{"compound": "orthorhombic Sr2Cd2In6O12Te", "space_group": "Fmm2", "method": "GGA-PBEsol", "remark": "doubtful", "average electronic part of the relative permittivity": 4.180, "direction-averaged n(0)": 2.044}
{"compound": "rhombohedral BaPdO3", "space_group": "R-3", "method": "GGA-PBEsol", "remark": "doubtful", "average electronic part of the relative permittivity": 7.788, "direction-averaged n(0)": 2.791}
{"compound": "RbClF2", "space_group": "R-3m", "system": "on the lattice of CsClF2", "method": "LDA", "average electronic part of the relative permittivity": 1.939, "direction-averaged n(0)": 1.392, "birefringence Δn (ne − no)": 0.207}
{"compound": "tetragonal KTl2TaSe4", "space_group": "I-42m", "method": "N12", "average electronic part of the relative permittivity": 6.248, "direction-averaged n(0)": 2.500, "birefringence Δn (ne − no)": -0.346}
{"compound": "monoclinic Sr4Y3Sc5O16", "space_group": "Pm", "method": "AK13", "average electronic part of the relative permittivity": 4.001, "direction-averaged n(0)": 2.000}
{"compound": "Ba2ZnTeO6", "space_group": "Fm-3m", "method": "SG4", "remark": "doubtful", "average electronic part of the relative permittivity": 4.866, "direction-averaged n(0)": 2.206}
{"compound": "rhombohedral ordered In0.25Ga0.5Al0.25As", "space_group": "R3m", "method": "r²SCAN", "remark": "doubtful", "average electronic part of the relative permittivity": 10.98, "direction-averaged n(0)": 3.314}
{"compound": "orthorhombic ordered CsSnBrCl1.5I0.5", "space_group": "Amm2", "method": "GGA-PBEsol", "remark": "doubtful", "average electronic part of the relative permittivity": 6.040, "direction-averaged n(0)": 2.458}